DFT results

Calculations on YRhZn (space group Pnma) with r2SCAN yield a R at λ = 450 nm of 55 %, a R at λ = 550 nm of 56 %, a R at λ = 633 nm of 57 % and a R at λ = 650 nm of 57 %.
Calculations on Y3Mg3Ag2Zn (space group P-62m) with r2SCAN yield a R at λ = 450 nm of 63 %, a R at λ = 550 nm of 63 %, a R at λ = 633 nm of 66 % and a R at λ = 650 nm of 67 %.
With r2SCAN, we obtain for Ca3Zr2TaN6 (space group C2/m) a R at λ = 450 nm of 29 %, a R at λ = 550 nm of 20 %, a R at λ = 633 nm of 14 % and a R at λ = 650 nm of 13 %.
With r2SCAN, we obtain for rhombohedral Co1 Ge4 Pt1 (space group R$\bar{3}$m) a R at λ = 450 nm of 49 %, a R at λ = 550 nm of 52 %, a R at λ = 633 nm of 52 % and a R at λ = 650 nm of 52 %.
With r²SCAN+rVV10, we obtain for La6Os2PtBr3 (space group C2/m) a R at λ = 450 nm of 37 %, a R at λ = 550 nm of 32 %, a R at λ = 633 nm of 35 % and a R at λ = 650 nm of 35 %.
With r2SCAN, we obtain for hexagonal Ga2 Hf6 Zn1 (space group P$\bar{6}$2m) a R at λ = 450 nm of 48 %, a R at λ = 550 nm of 56 %, a R at λ = 633 nm of 58 % and a R at λ = 650 nm of 58 %.
Calculations on tetragonal Ca1 Pt2 Si2 (space group I4/mmm) with r2SCAN yield a R at λ = 450 nm of 65 %, a R at λ = 550 nm of 68 %, a R at λ = 633 nm of 69 % and a R at λ = 650 nm of 69 %.
With r2SCAN, we obtain for tetragonal Al2 Pt7 Sn1 (space group I4/mmm) a R at λ = 450 nm of 61 %, a R at λ = 550 nm of 60 %, a R at λ = 633 nm of 62 % and a R at λ = 650 nm of 63 %.